We ran hybrid DFT (HSE06) on the niobium-indium pair (Nb_Sn–In_Sn) in rutile SnO2 in #136 (charge +1, spin 1/2, about Cs symmetry, nucleus: Sn with 6 O at 2.06 to 2.08 Å, 3.7 Å from the atom with the most spin) (remark: the isotropic part lacks core polarization) and found that its isotropic component of the tin-119 hyperfine tensor is 12.0 MHz and its A_dip(¹¹⁹Sn) (A∥ = A_iso + 2A_dip) is -0.45 MHz.